crystal  system  functional  remark  relative TS energy ΔETS (w.r.t. the gas-phase reactant and guest-free glass) [eV]
phosphosilicate glass (PSG) with P:Si = 1:8 (Si32P4O74 model)  reaction Si-O + H2O → Si-OH + H-O of one molecule with one Si-O bond, avg. over 3 typical bond sites  r2SCAN on r2SCAN+rVV10 geometries  barely checked against measurements; the glass is a bond-switching model; probably about 0.2 eV too low, to judge by coupled cluster on molecules; at some sites it includes a lasting rearrangement of the glass  1.60